Calculated properties

* orthorhombic ZnMgSe2 (space group #26): r2SCAN+rVV10 with HSE06 band edges p-type Fermi-level pinning energy relative to the valence band maximum 0.03 eV, n-type Fermi-level limit below the conduction band edge -0.05 eV